{"formula": "double perovskite Ba2YTaO6(110) slab", "sg": "Fm-3m", "case": "8.9 Å film", "xc": "GGA-PBEsol", "surface energy [J/m²]": 1.39}
{"formula": "CoCu2(110) slab", "sg": "I4/mmm", "case": "5.2 Å film", "xc": "revPBE", "remark": "doubtful: it includes the strain energy of another functional's geometry", "surface energy [J/m²]": 1.85}
{"formula": "AlGaN2(11-20) slab", "sg": "P3m1", "case": "6.3 Å film", "xc": "PET-MAD-S 1.6 (machine-learned potential)", "surface energy [J/m²]": 2.16}
{"formula": "ScAg2(001) slab", "sg": "I4/mmm", "case": "13.5 Å film", "xc": "PET-OMat-S (machine-learned potential)", "surface energy [J/m²]": 1.20}
{"formula": "α-Ta(110) slab", "case": "9.3 Å film", "measured": "Ta (Im-3m): mean surface energy = 2.5 J/m² (at the melting point)", "xc": "GGA-PBE", "remark": "doubtful: it includes the strain energy of another functional's geometry", "surface energy [J/m²]": 2.34}
{"formula": "YSc4N5(100) slab", "sg": "C2/m", "case": "18.8 Å film", "xc": "MACE-MPA-0 (machine-learned potential)", "surface energy [J/m²]": 2.55}
{"formula": "SrFePdGe2", "sg": "I-4m2", "case": "(100) surface, 6.4 Å film", "xc": "GGA-PBEsol", "surface energy [J/m²]": 1.23}
{"formula": "CsNaF2(11-20) slab", "sg": "R-3m", "case": "7.6 Å film", "xc": "PET-MAD-S 1.6+D3(BJ) (machine-learned potential)", "surface energy [J/m²]": 0.28}
{"formula": "Hf3CN2", "sg": "C2/m", "case": "(100) surface, 14.6 Å film", "xc": "r²SCAN", "remark": "doubtful: it includes the strain energy of another functional's geometry", "surface energy [J/m²]": 3.66}
{"formula": "CdHgSSe(11-20) slab", "sg": "R3m", "case": "4.2 Å film", "xc": "GGA-PBE", "remark": "doubtful: it includes the strain energy of another functional's geometry", "surface energy [J/m²]": 0.15}
{"formula": "Ba3Cd2As4(010) slab", "sg": "C2/m", "case": "4.7 Å film", "xc": "RPBE", "remark": "doubtful: it includes the strain energy of another functional's geometry", "surface energy [J/m²]": 0.59}
{"formula": "CaGeSi(11-20) slab", "sg": "R3m", "case": "5.9 Å film", "xc": "GGA-PBE", "surface energy [J/m²]": 0.83}
{"formula": "AlCu(100) slab", "sg": "C2/m", "case": "11.3 Å film", "xc": "r2SCAN+D3(BJ)", "remark": "doubtful: it includes the strain energy of another functional's geometry", "surface energy [J/m²]": 1.77}
{"formula": "rutile-type IrO2(100) slab", "case": "4.5 Å film", "xc": "GGA-PBE", "surface energy [J/m²]": 1.78}
{"formula": "Ga4AlSb5", "sg": "R3m", "case": "(11-20) surface, 4.4 Å film", "xc": "r2SCAN+D3(BJ)", "remark": "doubtful: it includes the strain energy of another functional's geometry", "surface energy [J/m²]": 0.57}
{"formula": "Ag2Al3(001) slab", "sg": "C2/m", "case": "15.0 Å film", "xc": "GGA-PBE", "surface energy [J/m²]": 0.92}
{"formula": "In4NPAs2(11-20) slab", "sg": "R3m", "case": "10.2 Å film", "xc": "r²SCAN", "remark": "doubtful: it includes the strain energy of another functional's geometry", "surface energy [J/m²]": 0.39}
{"formula": "TaNbN(100) slab", "sg": "P4/nmm", "case": "6.2 Å film", "xc": "GGA-PBEsol", "surface energy [J/m²]": 2.70}
{"formula": "Pb2SnS2Se", "sg": "P3m1", "case": "(11-20) surface, 6.4 Å film", "xc": "GGA-PBE", "surface energy [J/m²]": 0.38}
{"formula": "chalcopyrite CuInS2(110) slab", "case": "7.8 Å film", "xc": "GGA-PBE", "remark": "doubtful: it includes the strain energy of another functional's geometry", "surface energy [J/m²]": 0.49}
{"formula": "CoPd(100) slab", "sg": "C2/m", "case": "17.4 Å film", "xc": "MEAM (force field)", "surface energy [J/m²]": 1.83}
{"formula": "SrGaSiH(11-20) slab", "sg": "P3m1", "case": "8.4 Å film", "xc": "SevenNet-l3i5 (machine-learned potential)", "surface energy [J/m²]": 0.68}
{"formula": "Al3Co", "sg": "Pm-3m", "case": "(111) surface, 10.8 Å film", "xc": "PW91", "remark": "doubtful: it includes the strain energy of another functional's geometry", "surface energy [J/m²]": 0.64}
{"formula": "AlBN2(010) slab", "sg": "Cm", "case": "4.1 Å film", "xc": "PET-OMat-S (machine-learned potential)", "surface energy [J/m²]": 1.89}
{"formula": "NiAgIn3(11-20) slab", "sg": "P3m1", "case": "4.6 Å film", "xc": "LDA", "remark": "doubtful: it includes the strain energy of another functional's geometry", "surface energy [J/m²]": 0.91}
{"formula": "PtCoO2 delafossite(11-20) slab", "case": "7.0 Å film", "xc": "GGA-PBEsol", "surface energy [J/m²]": 1.81}
{"formula": "Pr2O2Se", "sg": "P-3m1", "case": "(11-20) surface, 3.9 Å film", "xc": "CHGNet 0.3.0 (machine-learned potential)", "surface energy [J/m²]": 0.71}
{"formula": "PdNi", "sg": "C2/m", "case": "(001) surface, 4.3 Å film", "xc": "MACE-MPA-0 (machine-learned potential)", "surface energy [J/m²]": 1.64}
{"formula": "WP(110) slab", "sg": "I41md", "case": "6.8 Å film", "xc": "WC", "remark": "doubtful: it includes the strain energy of another functional's geometry", "surface energy [J/m²]": 2.08}
{"formula": "Co2Al5(001) slab", "sg": "C2/m", "case": "5.9 Å film", "xc": "PET-MAD-S 1.6 (machine-learned potential)", "surface energy [J/m²]": 1.73}
{"formula": "TiNbGe2Si2", "sg": "C2", "case": "(100) surface, 8.5 Å film", "xc": "GGA-PBEsol", "surface energy [J/m²]": 1.92}
{"formula": "WCrGe2Si2(010) slab", "sg": "Amm2", "case": "4.6 Å film", "xc": "MACE-MPA-0 (machine-learned potential)", "surface energy [J/m²]": 1.30}